Mn2Fe4GeSi (R-3m)
functional: r²SCAN
average volume per atom: 11.7 Å³ per atom

SrMgSn (No. 62)
functional: r²SCAN
B0: 40 GPa

CaSn3 (No. 221)
functional: r²SCAN
net magnetization: 0.00 Bohr magnetons per atom

(11-2) La6Ga11TaO28 surface (No. 5)
functional: r2SCAN+rVV10
semi-local DFT electron affinity (EA): 2.49 eV
semilocal IP: 6.73 eV

SbB3O6 (No. 5)
functional: HSE06
net magnetization: 0.00 Bohr magnetons per atom

CsCu2Ti2Te8 (No. 8)
functional: r2SCAN+rVV10
B0: 30 GPa

Zr4AlN2 (No. 63), face: (1 1 0)
functional: r²SCAN
surface energy γ of the (110) face with its energetically favored termination: 1.91 J m-2

(221) Heusler MgNi2Sn surface, no spin
functional: r²SCAN
surface energy: 1.32 J m-2

Cu7CdIn8Te16 (No. 82)
functional: HSEsol
ρ_calc: 6.03 g cm⁻³
ΔE vs. competing phases: 37 meV per atom

(110) rutile iridium oxide surface
functional: RPBE
hydrogen adsorption energy calculated with the RPBE functional: -1.09 eV
sulfur adsorption energy calculated with the RPBE functional: -0.06 eV
difference in energy of adsorption (H minus S) at the GGA-RPBE level: -1.03 eV

antiperovskite Ce3AlN (No. 221), neutral vacant N site
functional: r²SCAN
ΔM_tot per vacancy: 0.00 Bohr magnetons

Ge2TeSe (No. 166)
functional: HSE06
calculated band gap Eg: 0.48 eV